DFT results

formula	space group	system	theory	remark	result
C6H5NH2 adsorbed on bare Mo(110)	-	non-dissociative adsorption, θ = 0.89 nm⁻²	r2SCAN+rVV10	-	adsorbate charge state from Bader charge analysis (net charge, electron gain negative) -0.97 e; ΔWF on adsorption -1.18 eV
beta-Si3N4	#176	nearest-neighbor C_{Si}–Ge_{Si} pair, charge 0, Cs symmetry, local vibrational mode: the 3rd highest of 4, in a phonon gap	r2SCAN	may lie within the host's longitudinal optical band	KE(defect C)/KE(mode) 0.28; kinetic energy distribution (KED) fraction for the more strongly contributing of 2 N atoms located 1.54 Å from the defect C 0.17; mode kinetic energy fraction on N at 1.54 Å from the defect C atom (lower value of 2 such neighbors) 0.15; fractional contribution to the kinetic energy of the mode from one nitrogen atom located 1.56 Å from the defect carbon 0.10; fractional contribution to the kinetic energy of the mode from one nitrogen atom located 1.50 Å from the defect carbon 0.04; kinetic energy fraction of the mode localized on a Si atom near the defect 0.03
amorphous InGaZnO4 (cooled at 3 K/ps)	-	O atom (bonded to 1 In, 1 Ga and 2 Zn; 3.38 Å from the defect) at interstitial H (charge -1; as a hydroxyl; nearest metals Ga at 2.4 Å, In at 2.6 Å, Ga at 2.7 Å, Ga at 2.9 Å and Zn at 3.1 Å)	r2SCAN	not checked against measurements; a learned potential made the glass; metals trap two of the electrons, and in HSE06 such forms are almost never as stable as charge +1; without the cell's charged background, about 0.2 eV higher per unit of positive charge; with the core hole its sign may differ	initial-state O 1s core-level binding energy shift relative to the O average in the defect-free film -0.13 eV; O 1s binding energy shift in the initial-state approximation, relative to the same atom without the defect -0.46 eV
non-crystalline In–Ga–Zn oxide with [In]:[Ga]:[Zn] = 1:1:2	-	In atom (neighbours O at 2.05, 2.07, 2.07 and 2.11 Å; nearest metal Zn at 2.94 Å; 3.15 Å from the defect) at interstitial H (charge 0; as H on metal; nearest metals Zn at 1.8 Å, Ga at 2.7 Å, Zn at 2.9 Å, In at 2.9 Å and In at 3.2 Å)	r2SCAN	a learned potential made the glass; the structure isn't a minimum in HSE06; this form is never the stable one in HSE06	local s spin magnetization inside the PAW sphere -0.001 electrons; p contribution to the atom's net spin in its projector augmented-wave (PAW) sphere -0.001 electrons; d contribution to the atomic spin moment inside the PAW sphere 0.000 electrons
the reaction C2H2* → CHC* + H* on Si-terminated MnP-type RhSi(011) (axes b < a < c)	-	-	r2SCAN+rVV10//rev-vdW-DF2	the same calculation in rev-vdW-DF2 missed its lab check	forward activation barrier from the adsorbed reactant 1.28 eV; ETS relative to the gas-phase reactant -1.12 eV
clean Si0.75Ge0.25(001) 2x1	-	reaction GeH4(g) → GeH3* + H* (dissociative adsorption) at the two atoms of one dimer (bare Si and bare Si), 2.41 nm² supercell	r2SCAN+rVV10	one random arrangement of the alloy	transition-state interatomic distance of the Ge–Si bond made in the reaction 2.95 angstrom; transition-state interatomic distance of the H–Si bond made in the reaction 1.59 angstrom; transition-state interatomic distance of the Ge–H bond broken in the reaction 1.82 angstrom; lower bound on the TS imaginary frequency 220 1/cm
methyl-terminated OSG (SiCOH) with Me/Si ≈ 0.33 (Si30C10O55H30 cell)	-	one Ne atom, closest guest–host pair Ne···H at 2.22 Å, in one cell's bottleneck centred 2.05 Å from the nearest atom of the glass without the guest	r2SCAN+rVV10	not checked against measurements; the glass is a bond-switching model	bottleneck energy of the easiest permeation path through the glass, relative to the permeant in vacuum -0.02 eV; overall diffusion barrier along the optimal minimum-energy path (MEP) through the glass, referenced to the lowest-energy site 0.12 eV; zero-point energy correction to the permeation barrier 0.01 eV
fcc Cu(110) capped with an ordered single layer of H at one atom per primitive surface unit cell	-	1×1 surface unit cell	LAK + Boltzmann transport	the same calculation in r2SCAN missed its lab check; the layer's order was imposed; the layer has no moiré or disorder to scatter from	drift-momentum loss fraction 1 − p on electron scattering (specular = 0) 0.539; dρ/d(1/t) per surface in the thick-film limit, averaged over transport directions 7.10 μΩ cm nm; resistivity size-effect coefficient per surface, Δρ × t, thick-film limit, transport along [1-10] 4.97 μΩ cm nm; resistivity size-effect coefficient per surface, Δρ × t, thick-film limit, transport along [001] 9.23 μΩ cm nm
orthorhombic antipolar Hf0.5Zr0.5O2 (space group No. 61, Pbca) containing strontium on 9.38% of its cation sites and charge-balancing oxygen vacancies on 4.69% of its O sites	-	zero stress, one Zr15Hf14Sr3O61 special quasirandom structure (SQS)	LDA	not checked against measurements	computed bandgap (counting any defect levels) 3.8 eV
alpha-quartz SiO2	#154	nearest-neighbor P_{Si}–H_{i} pair, charge +1, spin 1/2, about C1 symmetry, nucleus: O with 2 Si at 1.61 to 1.63 Å, 2.85 Å from the atom with the most spin	PBEsol on HSE06 geometries	this charge is never the stable one	¹⁷O hyperfine coupling (Axx + Ayy + Azz)/3 -5.30 MHz; electron–nuclear dipolar coupling constant T for ¹⁷O (A∥ = A_iso + 2T) -2.26 MHz; CQ(¹⁷O) -4.88 MHz; net spin within the atom's Voronoi cell 0.020 electrons
interstitial H in amorphous In-Ga-Zn oxide (In:Ga:Zn = 2:1:2)	-	161-atom sample no. 4	HISS	a learned potential made the glass; the activation energy is too high, to judge by measurements; corrected for the glass's own relaxation	effective long-range hopping barrier with the deepest site as energy zero, charge +1 1.38 eV
anatase TiO2	I41/amd	Fe on Ti's site, charge -2, spin 2, about D2d symmetry, nucleus: O with 2 Ti at 1.87 to 1.88 Å and 1 Fe at 2.11 Å, 2.11 Å from the atom with the most spin, mean of 2 alike	HSE06	-	l = 1 component of the spin population in the atom's PAW sphere 0.042 electrons
Cu3Au-type SnPt3	-	relaxed using the r2SCAN functional	r2SCAN	the lattice has imaginary phonons at 295 K in one or more functionals	Sharvin conductance per unit area through the (001) plane 0.211 ×10¹⁵ S/m²; Sharvin conductance per unit area through the (110) plane 0.239 ×10¹⁵ S/m²; Sharvin conductance per unit area through the (111) plane 0.242 ×10¹⁵ S/m²
c-[CH(SiCl3)CHCHCHCH] adsorbed on NbSi2(10-12) with Si termination	-	-	rev-vdW-DF2	this method missed its lab check on binding energies	harmonic Gibbs free energy of adsorption at 10 Pa and 200 °C 0.12 eV; harmonic Gibbs free energy of adsorption at 10 Pa and 300 °C 0.43 eV; harmonic Gibbs free energy of adsorption at 10 Pa and 400 °C 0.73 eV
V_O near an interface of HfO2/SiO2/Si(001)	-	lower Si(001)/a-SiO2 interface (interface 4), 1.3 Å into the a-SiO2, site bonded to 2 Si	r2SCAN	one site in one model; shallow levels aren't counted	stable charge state throughout the Si band gap 0.00 e
GaP(001)-2×2:H	-	reaction AsH3(g) + H* → AsH2* + H2(g) (exchange with a surface group; the molecule's H atom bonds to the surface group's H atom, and the rest of the molecule stays on the surface) at a surface P atom, each dimer carrying one hydrogen atom, supercell area 1.18 nm²	ωB97M-V//r2SCAN+rVV10	not checked against measurements	Ea from the adsorbed state 1.92 eV; ΔE‡ measured from the infinitely separated reactants 1.59 eV; ΔE‡_rev (adsorbed products) 1.09 eV; overall activation energy, largest rise from any state to a later one, with desorption included 1.92 eV